## Sc₂NiAl₃ (No. 164)
GGA-PBEsol results
DOS within ~0.4 eV of EF: 0.396 states/eV per atom
Hill shear modulus: 36.10 GPa
polycrystalline Young's modulus (Hill): 96.13 GPa
highest phonon frequency at q = 0 for the cell used in the calculation: 376.1 1/cm
ħω_p (directional average): 3.556 eV
ωp (basal plane): 2.627 eV

## HfTaNbN₃ (No. 11), neutral Nb monovacancy, 24-atom host supercell
GGA-PBEsol results
DOS within ~0.4 eV of EF: 0.280 states/eV per atom

## Zr3NbTi4Si8 (Pmm2)
GGA-PBE results
DOS within ~0.4 eV of EF: 0.580 states/eV per atom

## Ta₄NbC₅ (No. 166)
GGA-PBEsol results
DOS within ~0.4 eV of EF: 0.315 states/eV per atom

## Ga₃AsSb₂ (No. 156), neutral O in an interstitial position, in-plane biaxial strain of +3%, (0001) orientation (pseudocubic {111}), 24-atom simulation cell
rSCAN results
remark: doubtful
DOS within ~0.4 eV of EF: 0.030 states/eV per atom

## CSi7 (Amm2), neutral Si vacancy (site 2 of 5), 32-atom cell
r²SCAN results
DOS within ~0.4 eV of EF: 0.156 states/eV per atom

## NiAs-type TiAs, (112̄0)-oriented surface, 9.0 Å thick
GGA-PBE results
DOS within ~0.4 eV of EF: 0.805 states/eV per atom

## bcc Fe (No. 229), neutral N in an interstitial position, 32-atom host supercell
GGA-PBEsol results
DOS within ~0.4 eV of EF: 0.933 states/eV per atom
spin polarisation near the Fermi level: 21.91 %
M_tot per cell: 67.16 μB
max. atomic spin moment ms: 2.254 μB